At the r2SCAN+D3 level, glassy Ge34S66 (remark: a learned potential made the glass) shows a ΔEf of -0.267 eV atom⁻¹.
At the r2SCAN meta-GGA level, glassy Si0.58Ca0.37Al0.05O0.737N0.579 (remark: a learned potential made the glass) shows an ε(0) of 10.6.
According to r2SCAN with HSE06's shift, glassy As46Ge24Se30 (remark: a learned potential made the glass; this method failed a lab check: Tauc gap, between like materials) has a theoretical Tauc-plot optical bandgap of 0.924 eV.
According to r2SCAN with HSE06's shift, glassy Ge49Te27Se24 (remark: a learned potential made the glass) has a refractive index at 1550 nm of 4.326.
At the r2SCAN meta-GGA level, glassy Ge15As13Sn6Se66 (remark: a learned potential made the glass) shows an ε(0) of 9.77.
According to r2SCAN with HSE06's shift, amorphous Ge32P12S38Te18 (remark: a learned potential made the glass; this method failed a lab check: Tauc gap, between like materials) has a theoretical Tauc-plot optical bandgap of 1.06 eV.
According to r2SCAN meta-GGA, melt-quenched amorphous Co74B14Si7Al5 (remark: a learned potential made the glass) has a mass density of 7.841 g/cm^3, a mean coordination number (MCN) of 12.3, a mean bond length ⟨d⟩ of 2.445 Å and an energy of formation of -0.0388 eV atom⁻¹.